Q: What does HSE06 give for K6SrCl8 in Fm-3m?
A: The calculated E_gap is 6.51 eV.

Q: What does r2SCAN give for Na5Ca2 in I4/mmm?
A: The calculated E_gap is 0.00 eV.

Q: What does G0W0 with spin-orbit coupling give for thortveitite-type In2Si2O7?
A: The calculated E_gap is 5.70 eV.

Q: What does DD-RSH-CAM with spin-orbit coupling give for hexagonal BaTiO3 in P63/mmc?
A: The calculated E_gap is 4.28 eV.
Experiment gives BaTiO3 (P4mm) a band gap of 3.05 eV (approximate value).